LDA predicts that a rutile TiO2/SnO2 (100) superlattice (2/2 cation-layer stacking, stress-free) (remark: not checked against measurements) has an energy with respect to 0.5 rutile TiO2 + 0.5 rutile SnO2 of 73.6 meV per formula unit.